[optB86b-vdW on r2SCAN geometries] TaN (tantalum nitride) (P-62m), V dissolved, rich limits from the elemental reference phases or the onset of spontaneous vacancy formation, neglecting secondary compound phases (remark: the same calculation in r2SCAN missed its lab check; may not be converged with the cell's size; this route is in doubt): equilibrium activation energy of diffusion by Ta vacancies, from its most stable site (Ta-rich) = 6.71 eV, equilibrium activation energy of diffusion by Ta vacancies, from its most stable site (N-rich) = 4.03 eV